| Formula | Space group | Functional | Remark | ΔE_f [eV per atom] | measured |
|---|---|---|---|---|---|
| rhombohedral ordered Mg₀.₄Zn₀.₆Se₀.₄Te₀.₆ | R3m, rhombohedral | DFT-PBEsol | - | -0.61 | - |
| B4 MgO | - | DFT (LDA) | - | -2.92 | MgO (Fm-3m): formation enthalpy -603 kJ/mol (from combustion enthalpy of the element) |
| rhombohedral BiSSbTe₂ | R3m, rhombohedral | r2SCAN+rVV10+SOC | - | -0.17 | - |
| orthorhombic K₂MoO₆Ti | Amm2, orthorhombic | DFT-PBEsol | - | -2.36 | - |
| In4GaScN6 | Cm | optB88-vdW | doubtful: it includes the strain energy of another functional's geometry | -0.39 | - |
| GeBiSb3Se7 | P3m1 | rev-vdW-DF2 | - | -0.29 | - |
| hexagonal FeGeV | P6̄2m, hexagonal | DFT-PBEsol | - | -0.28 | - |
| Hg2BiBr | R3m | PET-MAD-S 1.6 (machine-learned potential) | - | -0.15 | - |
| monoclinic HfLi₂NiS₄ | P2/m, monoclinic | rSCAN | doubtful: it includes the strain energy of another functional's geometry | -1.31 | - |
| trigonal Ga₂Ge₂O₅ | P3̄m1, trigonal | DFT-r2SCAN | doubtful: it includes the strain energy of another functional's geometry | -1.21 | - |
| BaNi2GaSi | I4mm | PET-OMat-S (machine-learned potential) | - | -0.42 | - |
| monoclinic ordered ScSbS₁.₅Te₁.₅ | Cm, monoclinic | DFT-PBE | doubtful: it includes the strain energy of another functional's geometry | -0.77 | - |